Calculated properties

With r2SCAN, we obtain for tetragonal silicon disulfide (remark: doubtful: it includes the strain energy of another functional's geometry) an energy difference ΔE with respect to the Ibam phase of 13.61 meV/atom.